{"compound": "amorphous indium gallium zinc oxide with an atomic ratio of In:Ga:Zn = 2:2:1", "system": "O atom (neighbours Ga at 1.83 Å (which has 4 O), In at 2.03 Å (5 O), In at 2.26 Å (5 O); 2.41 Å from the defect) at interstitial H (charge -1; as H on metal; nearest metals Ga at 1.8 Å, In at 1.9 Å, Ga at 2.8 Å, In at 3.1 Å and In at 3.3 Å)", "method": "LAK ΔSCF on r²SCAN geometries", "remark": "not checked against measurements; a learned potential made the glass; usually not the lowest form at this charge; without the cell's charged background, about 0.2 eV higher per unit of positive charge", "E_B(O 1s) − ⟨E_B(O 1s, defect-free film)⟩ [eV]": -0.91}
{"compound": "Ga-Zn-O in the amorphous phase (Ga:Zn at. ratio 1:2)", "system": "O atom (bonded to 1 Ga and 3 Zn at 1.87 to 2.17 Å), defect-free, melt-quenched sample 1", "method": "r²SCAN with semicore states", "remark": "such values missed their lab check; a learned potential made the glass", "¹⁷O quadrupolar coupling constant C_Q [MHz]": 2.05}
{"compound": "the gas-phase reaction MgCp2(NHMe2) → MgCp2 + HNMe2", "method": "ωB97M(2)//PBE0-D3(BJ)", "remark": "not checked against measurements", "enthalpy of bond dissociation at 298 K [kJ/mol]": 51.9}
{"compound": "zinc-blende Ge0.5Si0.5", "system": "Se_Ge", "method": "r²SCAN with HSE06 band edges", "remark": "unreliable, as a larger cell changes the relaxation energy greatly", "mean phonon energy E_ph for capture of an electron by the +2 charge state [meV]": 35}
{"compound": "La2IrIn8", "space_group": "P4/mmm, tetragonal", "system": "crystal structure from r2SCAN", "method": "PBEsol + Boltzmann transport with a constant mean free path", "remark": "the same calculation in r2SCAN missed its lab check; so anisotropic that a polycrystal's value can lie far from the mean", "initial slope dρ_H/dB of the ordinary Hall resistivity for B ∥ a at 295 K (negative if electron-like) [×10⁻¹⁰ m³/C]": -2.60, "ordinary part of the weak-field Hall coefficient at 295 K for H//c (R_H < 0 if electron-like) [×10⁻¹⁰ m³/C]": -5.01, "ordinary Hall coefficient R_0 in the weak-field limit at 295 K, averaged over directions (negative for electron-like carriers) [×10⁻¹⁰ m³/C]": -3.40}
{"compound": "SiO2(101) (α-cristobalite, 4.9 single silanols/nm²)", "system": "band of the skeletal bend at C bonded to Mo and O (mixed with the skeletal bend at Mo bonded to five C and O; the 3rd highest in wavenumber of 4 such; one mode per cell) at the reacting site after the step Mo(CO)6 → Mo(CO)5* + CO, 1.6 nm² supercell", "method": "GGA-PBEsol", "remark": "not checked against measurements; the product may have lower forms", "I_IR per cell (E ⊥ surface) [km/mol]": 0.2}
{"compound": "non-crystalline Al2O3 carrying 7.2 OH per nm² of surface", "system": "C atom (in CH3Cl2Si; bonded to 3 H and Si) of reacted SiMeCl3 (split into CH3Cl2Si (on O) and Cl (with no bond to the surface)), surface concentration Γ = 0.90 nm⁻²", "method": "HSE06 ΔSCF on r²SCAN+rVV10 geometries", "remark": "its lab check passed, but had no case like this; one small patch, and a learned potential made the glass; the surface is metastable, as it has a lower form; other products may be lower", "C 1s core-electron binding energy (CEBE) from the adsorbate-free substrate's vacuum level on a scale anchored to one measured line [eV]": 289.62}
{"compound": "Nb", "space_group": "Im-3m, cubic", "system": "silicon diffusing interstitially", "method": "PBEsol on r²SCAN geometries", "remark": "not checked against measurements; activation energies built on it missed their lab check", "activation energy for migration in three dimensions [eV]": 0.27}
{"compound": "0.25 ML O(hcp)/Ru(0001)-(2×2)", "system": "I atom (bonded to Si, and to Ru of the surface) of intact adsorbed SiH2I2, surface concentration Γ = 0.99 nm⁻²", "method": "PBEsol ΔSCF on r²SCAN+rVV10 geometries", "remark": "not checked against measurements; at best metastable, as a reacted form is lower", "I 3d5/2 BE shift (after adding the work function of the surface without adsorbates, reference: I attached to Si in SiH2I2 vapor) [eV]": -1.92}
{"compound": "non-crystalline TiO2 with 4.1 surface OH groups per square nanometer", "system": "reaction O-H* + HfCp2Cl2 → O-Hf(C5H5)2Cl* + HCl (HfCp2Cl2 = dichlorobis(cyclopentadienyl)hafnium), 1.46 nm² supercell, gas pressure 10 Pa", "method": "transition-state theory on HSE06-D3(BJ)//r²SCAN+rVV10", "remark": "not checked against measurements; one patch of a glass that a learned potential made", "E_a for desorption of the gaseous product (Arrhenius, 250 °C) [eV]": 0.62, "log10 of the first-order rate constant for desorption of the gaseous product in s⁻¹ at 250 °C": 9.3}
{"compound": "PtSi", "space_group": "Pnma", "system": "free-standing 0.76 nm diameter [001] nanowire, 18 atoms per repeat, as Pt9Si9, 300 K, current along the wire", "method": "RPBE on rescaled r²SCAN geometries", "remark": "not checked against measurements; partly reconstructed from the ideal cut", "ballistic conductance for a Fermi level shift of -0.2 eV [G₀]": 1.82, "ballistic conductance for a Fermi level shift of -0.1 eV [G₀]": 1.88, "ballistic conductance for a Fermi level shift of +0.1 eV [G₀]": 2.77, "ballistic conductance for a Fermi level shift of +0.2 eV [G₀]": 1.91}
{"compound": "H interstitial in amorphous In-Ga-Zn-O (In:Ga:Zn = 2:1:2)", "system": "mean over samples, Fermi level at the conduction band minimum, against ½H2", "method": "HSE06 (relaxed in HSE06)", "remark": "a learned potential made the glass; the activation energy is too high, to judge by measurements", "E_f + E_m (lowest formation energy, long-range migration barrier), q = +1 [eV]": 0.09}